[PBEsol on HSE06 bands with spin–orbit coupling] cubic AlSb, uniaxial [001] strain of -1.5%: directionally averaged electron mobility at 300 K = 537.1 cm²/(V s), electron mobility along the stress direction at 300 K = 164.7 cm²/(V s), μn (⊥ stress, avg., 300 K) = 723.3 cm²/(V s), 300 K hole mobility μp, avg. over crystal directions = 736.4 cm²/(V s), longitudinal hole mobility μh (along the stress, T = 300 K) = 930.1 cm²/(V s), mean transverse hole mobility μh (⊥ loading axis, T = 300 K) = 639.5 cm²/(V s) [measured: unstrained AlSb (cubic, F-43m): electron mobility 200 cm²/(V s) (300 K), hole mobility 400 cm²/(V s)]